Compound & Space group & Theory & Fermi-level density of states [per eV per atom] \\
\hline
Sc2RuRh & P4/mmm & DFT (r2SCAN) & 0.49 \\
Y2PdSi3 & P6/mmm & DFT (r2SCAN) & 0.35 \\
Ba3Zn2In2 & C2/m & DFT (r2SCAN) & 0.54 \\
Pd2PtGa2 & Cmc2_1 & DFT (r2SCAN) & 0.32 \\
Sc4GeN3 & P6_3/mmc & DFT (r2SCAN) & 0.14 \\
HfCuGaAl & Pmmm & DFT (r2SCAN) & 0.30 \\
La4SnBiO & Cmcm & r2SCAN+rVV10 & 0.57 \\
Ca4PtAu & C2/c & DFT (r2SCAN) & 0.52 \\
Zr2Fe3Al & P6_3/mmc & DFT (r2SCAN) & 0.57 \\
HfMn4Ga & F-43m & DFT (r2SCAN) & 0.57 \\
Mn4ZnSiC2 & P-6m2 & DFT (r2SCAN) & 0.11 \\
ZrIn5 & Cm & DFT (r2SCAN) & 0.48 \\
Y2Ni4CuAs3 & P-4m2 & DFT (r2SCAN) & 0.49 \\
NbTe5 & Cmcm & r2SCAN+rVV10 & 0.40 \\
Sr3In2Ga4 & C2/m & DFT (r2SCAN) & 0.42 \\
La3AgAu & Cmcm & DFT (r2SCAN) & 0.88 \\